Computed values

According to PBEsol on HSE06 geometries, a Si interstitial (Si_i) in β-silicon nitride (charge +3, spin 1/2, about Cs symmetry, nucleus: N with 4 Si at 1.81 to 1.90 Å, 4.07 Å from the atom with the most spin) has an isotropic ¹⁴N hyperfine coupling a of 1.28 MHz, an axial ¹⁴N hyperfine coupling b (A∥ = a + 2b) of 0.24 MHz, a quadrupole coupling eQVzz/h of ¹⁴N of -0.66 MHz and a net spin on the atom (in its Voronoi cell) of 0.004 electrons.

According to DD-PBE0 on HSE06 geometries, B on Ga's site next to interstitial N in wurtzite GaN (space group P63mc) (charge 0, spin 1/2, about Cs symmetry, nucleus: N with 1 N at 1.35 Å, 1 B at 1.50 Å and 1 Ga at 2.17 Å, part of the defect and with the most spin) has an isotropic ¹⁴N hyperfine coupling a of 23.8 MHz, an axial ¹⁴N hyperfine coupling b (A∥ = a + 2b) of 32.5 MHz, a quadrupole coupling eQVzz/h of ¹⁴N of -4.45 MHz and a net spin on the atom (in its Voronoi cell) of 0.603 electrons.